{"formula": "InGaZnO₄ in the R3m structure with 25% Ti occupancy of the Zn positions (dopant density 3.1×10²¹ cm⁻³)", "case": "crystal with Ga and Zn in separate layers, periodic array of neutral dopants, at the undoped r2SCAN lattice, no spin-orbit coupling", "xc": "HSE06 on r2SCAN geometries", "remark": "not checked against measurements; dopant states pin the Fermi level, so the carrier count is an estimate; the valence band edge is ill-defined", "mean energy of the third-lowest majority-spin Ti d level in the conduction band (above the valence band edge) [eV]": 4.68, "bottom of the third-lowest majority-spin Ti d level in the conduction band (above the valence band edge) [eV]": 4.59, "top of the third-lowest majority-spin Ti d level in the conduction band (above the valence band edge) [eV]": 4.71, "filling of the third-lowest majority-spin Ti d level in the conduction band [%]": 2.0, "share on Ti of the third-lowest majority-spin Ti d level in the conduction band [%]": 85}
{"formula": "InGaZnO4 (R3m) with Ti on 25% of the In sites (3.1×10²¹ cm⁻³)", "case": "crystal with Ga and Zn in separate layers, periodic array of neutral dopants, at the undoped r2SCAN lattice, no spin-orbit coupling", "xc": "DFT (r2SCAN)", "remark": "not checked against measurements; dopant states pin the Fermi level, so the carrier count is an estimate", "mean energy of the third-lowest majority-spin Ti d level in the conduction band (above the valence band edge) [eV]": 3.59, "bottom of the third-lowest majority-spin Ti d level in the conduction band (above the valence band edge) [eV]": 3.44, "top of the third-lowest majority-spin Ti d level in the conduction band (above the valence band edge) [eV]": 3.71, "filling of the third-lowest majority-spin Ti d level in the conduction band [%]": 0.0, "share on Ti of the third-lowest majority-spin Ti d level in the conduction band [%]": 83}